Computed values

[r2SCAN meta-GGA] olivine-type LiScGeO4: elastic constant (C44) = 52.1 GPa, elastic constant (C55) = 59.3 GPa, elastic constant (C66) = 60.6 GPa
[r2SCAN meta-GGA] Na2AgNbSe4 in I-42m, tetragonal: electrons per atom (filled shells, Ag 4d) = 9.8, band centre from the valence band top (filled shells, Ag 4d) = -3.49 eV, electrons per atom (filled shells, Nb 4d) = 3.9, electrons per atom (filled shells, Se 4p) = 4.7, band centre from the valence band top (filled shells, Se 4p) = -2.39 eV
[r²SCAN shifted to the HSE06 gap] Cs3VO(CO3)(O2)2 in Cm: onset of direct absorption at 1 per μm = 4.21 eV, theoretical onset above band gap = 0.13 eV, onset of direct absorption at 10 per μm = 4.49 eV, direct absorption at 589 nm = 0.00 per μm, efficiency of an ideal solar cell 0.5 μm thick by direct absorption = 0.0 %
[r2SCAN meta-GGA] SrCaIr4 in F-43m, cubic: energy of formation = -0.41 eV/atom
[r2SCAN meta-GGA] BaLaMnH6 in F-43m: theoretical least direct gap = 1.23 eV
[r2SCAN meta-GGA] Ca5Ag2Sb in I4/mcm, tetragonal (remark: metallic, and in good metals electrons carry most of the heat): bulk over shear modulus = 1.94, longitudinal sound speed = 3.93 km/s, transverse sound speed = 2.18 km/s, mean sound speed = 2.42 km/s, Debye temperature = 233 K, minimum lattice thermal conductivity = 0.48 W/(m K)
[r²SCAN+rVV10] Cs3TlNp3Se8 in R-3m: electrons per atom (filled shells, Np 5f) = 4.0, band centre from the valence band top (filled shells, Np 5f) = -1.02 eV, electrons per atom (filled shells, Se 4p) = 4.6, band centre from the valence band top (filled shells, Se 4p) = -2.34 eV
[r2SCAN meta-GGA] LaY2Ni4Ga2 in C2/m: absorption of a small sphere in water (400 to 700 nm) = 19 μm²/μm³, absorption of a small sphere in water (700 to 1350 nm) = 5.7 μm²/μm³
[r2SCAN meta-GGA] LiCa7Ge3H3 in Pnma, orthorhombic: hole mass (along c) = 2.8 m_e, hole mass (along b) = 3.5 m_e, hole mass (along a) = 5.5 m_e
[r²SCAN+U] GaAlV2O6 in R3, rhombohedral: net moment = 0.40 μB/atom
[r2SCAN meta-GGA] sodium triphosphate (Na5P3O10) in C2/c, monoclinic: hole mass (along b) = 4.8 m_e
[r2SCAN meta-GGA] VMo2S4 in C2/m: mean spins with what they induce (V) = 2.71 μB
[r2SCAN meta-GGA] K2CeW3O12 in R-3m, rhombohedral: distance to the next valence band = 0.03 eV
[r2SCAN meta-GGA] Ca2Ga2O5 in Ima2: electron density of states mass = 0.33 m_e, effective density of conduction states at 300 K = 4.9e+18 per cm³, distance to the next conduction band = 2.41 eV, hole mass = 1.1 m_e, hole density of states mass = 3.4 m_e, effective density of valence states at 300 K = 1.6e+20 per cm³
[r2SCAN meta-GGA] Y2ScMg6 in P6/mmm, hexagonal: states at the Fermi level per eV per atom of its element (Y 4d) = 1.29, states at the Fermi level per eV per atom of its element (Sc 3d) = 1.89
[r²SCAN shifted to the HSE06 gap with spin–orbit coupling] Bi3Mg2Nb3O14 in R-3m, rhombohedral: refractive index at 589 nm (across c) = 2.55, refractive index at 589 nm (along c) = 2.74